At the r2SCAN with a full core hole level, an O atom (neighbours In at 2.12 Å (which has 5 O), In at 2.12 Å (6 O), In at 2.18 Å (6 O), Zn at 2.32 Å (5 O)) in a-In-Zn-O (cation ratio In:Zn = 5:1) (non-defective cell, melt-quench realization 7, spectrum broadened by 1 eV, photon energies calibrated using the experimental ZnO peak) (remark: such values missed their lab check; a learned potential made the glass) shows an onset of the O K-edge absorption (where the cross-section reaches 0.25 Mb) of 531.52 eV, a centroid of the O K-edge absorption (over 528 to 548 eV) of 538.27 eV, a peak energy of the O K-edge absorption (1st of 3 peaks) of 533.6 eV, a peak energy of the O K-edge absorption (2nd of 3 peaks) of 538.7 eV and a peak energy of the O K-edge absorption (3rd of 3 peaks) of 545.6 eV.
According to harmonic transition-state theory on rev-vdW-DF2, SiH3N(CH3)2* dissociation to SiH2N(CH3)2* and H* on the Co/Si-terminated CoSi(100) surface at a preadsorbed CH2CHCH2 coverage of 3.4 nm⁻² (surface cell area 1.17 nm²) (remark: this method missed its lab check on clean surfaces' barriers; an adsorbed state may be short-lived; it may split as it lands; the barrier may be too high, as the path starts above the reactants' lowest state; the layer rearranges into a higher form than its reference, and a lower one may exist; may be too fast, as any rise to the separated fragments isn't counted) has a log10 of the forward rate constant in s⁻¹ (200 °C) of 8.8, a log10 of the forward rate constant in s⁻¹ (300 °C) of 9.4 and a log10 of the forward rate constant in s⁻¹ (400 °C) of 9.9.
At the harmonic transition-state theory on optB88-vdW//rev-vdW-DF2 level, the reaction (CH3)2NNH2* → CH3N(CH2)NH2* + H* on Ru(0001) precovered with 0.6 cymene per nm² (1.59 nm² cell, cymene: p-cymene) (remark: the same calculation in rev-vdW-DF2 missed its lab check on clean surfaces' barriers; may be too fast, as any rise to the separated fragments isn't counted) shows a log10 of the forward rate constant in s⁻¹ (200 °C) of 6.6, a log10 of the forward rate constant in s⁻¹ (300 °C) of 7.7 and a log10 of the forward rate constant in s⁻¹ (400 °C) of 8.4.
According to r2SCAN, a fluorine interstitial defect neighboring germanium-site phosphorus in zincblende SiGe (an ordered alloy, charge 0, C3v symmetry, local vibrational mode: the 3rd highest of 5, mostly of atoms other than the defect's F and P, 2-fold degenerate) has a share of the mode's kinetic energy (on a Si 1.76 Å from the defect's F) of 0.08, a share of the mode's kinetic energy (on the defect's P) of 0.08, a share of the mode's kinetic energy (on a Si 2.34 Å from the defect's P, the highest in share of 3 such) of 0.07, a share of the mode's kinetic energy (on a Si 2.34 Å from the defect's P, the 2nd highest in share of 3 such) of 0.07 and a share of the mode's kinetic energy (on a Si 2.34 Å from the defect's P, the 3rd highest in share of 3 such) of 0.07.
According to PBEsol on r2SCAN geometries, vacancy-mediated tantalum diffusion in Ir1 Si1 in Pnma (Ir sublattice, paired with V_Ir, lattice parameters b < a < c) (remark: the same calculation in r2SCAN missed its lab check; an upper bound) has an activation energy of diffusion at a fixed vacancy concentration of 3.13 eV.
At the LAK on r2SCAN geometries level, an O atom (bonded to 3 Ga; 3.40 Å from the defect) at an O vacancy holding two H (charge 0; as two H on metals; the missing O was bonded to 2 Ga and 2 Zn; nearest metals Zn at 1.7 Å, Ga at 2.0 Å, Ga at 2.2 Å, Zn at 2.4 Å and Zn at 3.5 Å) in a-Ga-Zn-O (cation ratio Ga:Zn = 2:1) (remark: such values missed their lab check; a learned potential made the glass) shows a quadrupole coupling C_Q of ¹⁷O of 6.84 MHz.
At the ωB97M-V//r2SCAN+rVV10 level, the reaction Cu* + Br* + Hhfac(g) → Cu vacancy + Cu(hfac)(g) + HBr(g) at a top Cu atom (originally bonded to 3 Br) on CuBr(110) (1.78 nm² cell) (remark: r2SCAN+rVV10 missed its lab check on which materials etch; the whole slab distorted, so it may not be the real surface) shows an overall reaction energy per atom removed of 3.15 eV.
According to rev-vdW-DF2, the reaction Al(iPr-amd)(C2H5)2* → Al(C2H5)2* + iPr-amd* on Al-terminated NiAl(100) (iPr-amd: N,N'-diisopropylacetamidinate) (remark: this method missed its lab check; a bond is so stretched that an adsorbate may be little more than its pieces) has an activation barrier from the adsorbed reactant of 0.48 eV.
At the PBEsol on r2SCAN geometries level, Ti on Hf's site (2.1 Å into the amorphous HfO2 from the electrode's outer plane; nearest its centre are Ti at 0.0 Å, O at 1.9 Å and N at 2.0 Å) in a stack of HfO2 (amorphous) contacted on both sides by TiN(001) (remark: atoms' shifts narrowly missed their lab check; one small model of the interface; the stack has a lower, rebuilt form) shows an initial-state O 1s binding-energy shift caused by the defect (one atom 1.9 Å from the defect's centre) of 0.12 eV, an initial-state N 1s binding-energy shift caused by the defect (one atom 2.0 Å from the defect's centre) of 0.17 eV, an initial-state O 1s binding-energy shift caused by the defect (one atom 2.1 Å from the defect's centre) of -0.12 eV, an initial-state O 1s binding-energy shift caused by the defect (one atom 2.2 Å from the defect's centre, the lower in value of 2 sorts there) of -0.33 eV, an initial-state O 1s binding-energy shift caused by the defect (mean over 2 atoms 2.2 Å from the defect's centre, the higher in value of 2 sorts there) of -0.13 eV and an initial-state Ti 2p binding-energy shift caused by the defect (one atom 2.8 Å from the defect's centre) of -0.02 eV.
According to r2SCAN with a full core hole, an O atom (neighbours Ga at 1.87 Å (which has 4 O), Zn at 1.99 Å (4 O), Zn at 2.04 Å (4 O), Zn at 2.08 Å (4 O)) in amorphous Ga-Zn oxide (Ga:Zn = 1:1) (defect-free, quenched sample 8, 1 eV broadening, energy scale calibrated to ZnO's measured peak) (remark: such values missed their lab check; a learned potential made the glass) has an onset of the O K-edge absorption (where the cross-section reaches 0.25 Mb) of 532.68 eV, a centroid of the O K-edge absorption (over 528 to 548 eV) of 538.58 eV, a peak energy of the O K-edge absorption (1st of 2 peaks) of 534.6 eV and a peak energy of the O K-edge absorption (2nd of 2 peaks) of 539.2 eV.
At the r2SCAN level, an O atom (bonded to 1 In and 2 Ga; 2.76 Å from the defect) at an O vacancy (charge +2; the missing O was bonded to 1 In, 1 Ga and 1 Zn; nearest metals Ga at 2.4 Å, Zn at 2.6 Å, In at 2.6 Å, Ga at 2.8 Å and Ga at 2.9 Å) in amorphous In-Ga-Zn oxide (In:Ga:Zn = 1:4:1) (remark: not checked against measurements; a learned potential made the glass; without the cell's charged background, about 0.2 eV higher per unit of positive charge; with the core hole its sign may differ) shows an initial-state O 1s binding-energy shift (relative to its element's mean in the defect-free film) of 0.06 eV and an initial-state O 1s binding-energy shift (relative to the same atom without the defect) of 0.25 eV.
At the r2SCAN level, selenium-site arsenic in zincblende ZnSe in F-43m (defect charge of -1) (remark: such values missed their lab check, which had only other elements) shows an initial-state Zn 2p binding-energy shift from the perfect crystal (mean over 4 atoms 2.4 Å from the defect's centre) of -0.67 eV and an initial-state Se 3d binding-energy shift from the perfect crystal (mean over 11 atoms 4.0 Å from the defect's centre) of -0.39 eV.
At the r2SCAN level, a Zn atom (neighbours O at 1.93, 1.95 and 1.96 Å; H at 1.73 Å; nearest metal Zn at 3.00 Å; 1.73 Å from the defect) at an O vacancy holding one H (charge -1; as H on metal; the missing O was bonded to 2 In and 2 Zn; nearest metals Zn at 2.0 Å, In at 2.0 Å, Zn at 2.2 Å, In at 2.4 Å and Zn at 3.1 Å) in amorphous In-Ga-Zn oxide (In:Ga:Zn = 5:1:6) (remark: not checked against measurements; a learned potential made the glass; it may ionize in a larger cell; metals trap two of the electrons, and in HSE06 such forms are almost never as stable as charge +1; without the cell's charged background, about 0.2 eV higher per unit of positive charge; with the core hole its sign may differ) shows an initial-state Zn 1s binding-energy shift (relative to its element's mean in the defect-free film) of 0.38 eV and an initial-state Zn 1s binding-energy shift (relative to the same atom without the defect) of 0.35 eV.
At the PBE0-D3(BJ)/SMD//B3LYP-D4 level, the combined attack of HF and H3O⁺ on a SnF3-OSn(OH)3 cluster representing SnO2 with Sn–O bond rupture in aqueous medium (3 extra explicit H2O, [preassociated etchant] = 1 M, via initial coordination of the entering group to the metal) (remark: this method missed its lab check; includes the metal's uptake of water; the metal may hold too few waters; forms with a further bridge, which can be much lower, were left out) shows a Gibbs energy of the reactant complex relative to the separated reactants (25 °C) of -146.2 kJ/mol, a Gibbs energy of the first transition state relative to the separated reactants (Sn-F forms and H transfer, 25 °C) of -83.1 kJ/mol, a Gibbs energy of the intermediate relative to the separated reactants (with the bond whole and a new group other than water on the metal, 25 °C) of -169.4 kJ/mol and a Gibbs energy of the second transition state relative to the separated reactants (Sn-O breaks, 25 °C) of -100.7 kJ/mol.
At the r2SCAN level, Ru substituting for Al at the coincidence interface of RuAl(110) with O-terminated α-quartz SiO2(0001) (substituting on the most compressed Al site, one antisite atom per 1.26 nm², matched at 10:6 surface cells, rotated by 0°, SiO2 strained by 1.1% and -1%) (remark: not checked against measurements; an idealized interface, with no sites tried inside the SiO2; the partner has distorted; the host has moments that may be an artifact; the interface was relaxed in a higher electronic state) shows a segregation energy from a substitutional site in bulk RuAl (negative if bound) of 0.84 eV.
At the LDA level, SnSSe on SnS2 with the Se plane at the interface (Se-Sn-S upward), sliding from AbC AcB to AbC BaC stacking (stacking sequence read from the bottom up, capital letters denote anions, lattice-matched by strain) (remark: not checked against measurements) shows a peak interlayer shear stress (out of AbC AcB stacking) of 545 MPa.
At the ωB97X-D3(BJ) level, gaseous W(CH3)4(OH)2 shows a dipole moment of 0.84 D.
At the rev-vdW-DF2 on r2SCAN+rVV10 geometries level, one Cd atom on substrate-free monolayer 1H-MoTe2 with an isolated O_Te point defect in the top Te sublayer (remark: the same calculation in r2SCAN+rVV10 missed its lab check) shows a binding energy (at its deepest site, against the free atom, positive if bound) of 0.41 eV, an energy relative to the free atom (at the transition state for passing through) of 2.92 eV, an energy relative to an adatom on the pristine sheet (at its deepest site) of -0.24 eV and an energy relative to an adatom on the pristine sheet (at the transition state for passing through) of 3.09 eV.
At the r2SCAN on HSE06 geometries level, interstitial Ti in diamond-cubic Ge in Fd-3m (at the measured lattice, charge +2, spin 1, about C3v symmetry, nucleus: Ge with 4 Ge at 2.44 to 2.45 Å, 6.19 Å from the atom with the most spin, mean of 6 alike) (remark: a mean over unlike nuclei or directions; the isotropic part lacks core polarization) shows an isotropic ⁷³Ge hyperfine coupling a of -1.81 MHz and an axial ⁷³Ge hyperfine coupling b (A∥ = a + 2b) of -0.08 MHz.
According to DD-r2SCAN, oxygen-site sulfur neighboring hafnium-site lutetium in monoclinic HfO2 in P21/c (minimum-energy configuration at every charge state) (remark: not checked against measurements) has a transition level above valence band (+1/-1) of 2.69 eV, a pressure coefficient of the transition level's height above the valence band (+1/-1) of -25 meV/GPa and a pressure coefficient of the transition level's depth below the conduction band (+1/-1) of 32 meV/GPa.
According to RPBE on r2SCAN+rVV10 geometries, one V atom on a free-standing 1H-WSe2 sheet with a WSe3 vacancy complex cut from the top side, three Se neighbours of the missing W being absent (remark: the same calculation in r2SCAN+rVV10 missed its lab check) has a binding energy (at its deepest site, against the free atom, positive if bound) of 5.86 eV and an energy relative to an adatom on the pristine sheet (at its deepest site) of -4.70 eV.
At the r2SCAN + harmonic transition-state theory level, C migration by the interstitial mechanism in TiSi2 in Cmcm (in the slowest direction, along [010]) (remark: not checked against measurements; most of the impurity would be trapped at vacancies, so a measured diffusivity would be lower) shows a log10 of the diffusivity in m²/s (100 °C) of -31.9, a log10 of the diffusivity in m²/s (400 °C) of -20.1, a log10 of the diffusivity in m²/s (800 °C) of -14.7, an activation energy of diffusion (Arrhenius slope at 400 °C) of 1.95 eV and a log10 of the diffusion prefactor D0 in m²/s (400 °C) of -5.5.
According to DD-PBE0 on HSE06 geometries, Ge on Y's site in cubic Y2O3 in Ia-3 (charge 0, spin 1/2, on the Y site with 6 O at a mean 2.28 Å, about C3 symmetry, nucleus: Y with 6 O at 2.27 to 2.32 Å, 5.45 Å from the atom with the most spin, mean of 3 alike) (remark: this charge is never the stable one; the isotropic part lacks core polarization) has an isotropic ⁸⁹Y hyperfine coupling a of -0.81 MHz and an axial ⁸⁹Y hyperfine coupling b (A∥ = a + 2b) of -0.04 MHz.
At the r2SCAN molecular dynamics level, a recoiling C atom in C1 Si1 in P63mc (4H structure, one of the nonequivalent lattice sites, 4-fold coordinated by Si, 192-atom simulation cell, T = 0 K, initial velocity along [-1 0.52 0.48 0.73] at 45° to a nearest-neighbor direction, aimed 0.9 Å wide of the Si atom 4.3 Å ahead) shows a greatest kinetic energy of any other atom (after a recoil of 11.9 eV) of 1.5 eV, a greatest kinetic energy of any other atom (after a recoil of 14.3 eV) of 1.7 eV, a greatest kinetic energy of any other atom (after a recoil of 17.2 eV) of 2.2 eV, a greatest kinetic energy of any other atom (after a recoil of 20.6 eV) of 2.6 eV, a greatest kinetic energy of any other atom (after a recoil of 24.8 eV) of 2.4 eV and a greatest kinetic energy of any other atom (after a recoil of 27.1 eV) of 2.6 eV.